At the HSE06 with spin-orbit coupling level, trigonal ScInSb2B3N3Te6 (P3) shows an overall share of the conduction edge's spins on one axis in HSE06 of 50 %, a valley splitting of the valence edge in HSE06 of 84 meV and an excess of the least direct gap over the band gap with spin-orbit coupling in HSE06 of 0.07 eV.
According to HSE06 with spin-orbit coupling, tetragonal K2HgSnTe4 (I-42m) has an overall share of the conduction edge's spins on one axis in HSE06 of 50 %, an excess of the least direct gap over the band gap with spin-orbit coupling in HSE06 of 0.37 eV and a valley splitting of the valence edge in HSE06 of 0.000 meV.
According to HSE06 with spin-orbit coupling, tetragonal PbYBiZrO6 (P4bm) has an overall share of the conduction edge's spins on one axis in HSE06 of 50 %, a valley splitting of the valence edge in HSE06 of 16 meV and an excess of the least direct gap over the band gap with spin-orbit coupling in HSE06 of 0.12 eV.